First-principles data

With DFT-r2SCAN, we obtain for Mn2VF6 (space group P-31m) a ΔHf of -2.9 eV per atom. Calculations on ordered Sn0.5Ge0.5S (space group Pmn2_1) with r²SCAN+rVV10 yield a ΔHf of -0.4 eV per atom. With DFT-r2SCAN, we obtain for VMgTlO4 (space group P31c) a ΔHf of -2.4 eV per atom. Calculations on AlSi2As (space group I-42d) with r²SCAN+rVV10 yield a ΔHf of 0.1 eV per atom. With DFT-r2SCAN, we obtain for GaRbF4 (space group Pmmn) a ΔHf of -3.0 eV per atom. Calculations on SrBeSiO4 (space group I-4) with DFT-r2SCAN yield a ΔHf of -3.2 eV per atom. Calculations on MnCoF4 (space group Cmmm) with DFT-HSE06 yield a ΔHf of -2.7 eV per atom. With r²SCAN+rVV10, we obtain for Li2NiMn3O8 (space group R-3m) a ΔHf of -2.1 eV per atom. Calculations on FeV2Se4 (space group Cmmm) with DFT-r2SCAN yield a ΔHf of -0.7 eV per atom. Calculations on VCrMnO6 (space group P4_2nm) with r²SCAN+U yield a ΔHf of -2.1 eV per atom. With DFT-r2SCAN, we obtain for AcBiBa2O6 (space group Fm-3m) a ΔHf of -2.5 eV per atom. Calculations on Fe3Ca2O7 (space group P-1) with r²SCAN+U yield a ΔHf of -2.2 eV per atom. Calculations on BiCeBa2O6 (space group R-3) (spin polarization neglected) with r²SCAN+U yield a ΔHf of -2.8 eV per atom. With HSE06+D3, we obtain for YLi3I6 (space group C2/m) a ΔHf of -1.5 eV per atom. Calculations on LiAuI2 (space group I-42d) with DFT-PBE yield a ΔHf of -0.6 eV per atom. With DFT-PBEsol, we obtain for AlFe2CrB4 (space group Pmmm) a ΔHf of -0.4 eV per atom. Calculations on Li2GeTeO6 (space group R3) with DFT-PBE yield a ΔHf of -1.6 eV per atom. With DFT-r2SCAN, we obtain for Rh3SrSb2 (space group P6/mmm) a ΔHf of -0.6 eV per atom. With DFT-PBE, we obtain for Cs2SCl4 (space group P4/mmm) a ΔHf of -1.2 eV per atom. Calculations on WVSr2O6 (space group I4/m) with r²SCAN+rVV10 yield a ΔHf of -3.0 eV per atom. Calculations on Al2ZnS4 (space group Fd-3m) with r²SCANh yield a ΔHf of -1.2 eV per atom. Calculations on SnInCsCl6 (space group P2_1/c) with HSEsol yield a ΔHf of -1.4 eV per atom. Calculations on BaSiOS2 (space group P2_12_12_1) with DFT-PBE yield a ΔHf of -2.0 eV per atom. With DFT-PBE, we obtain for Cs5MnSe4 (space group I-4) a ΔHf of -0.9 eV per atom.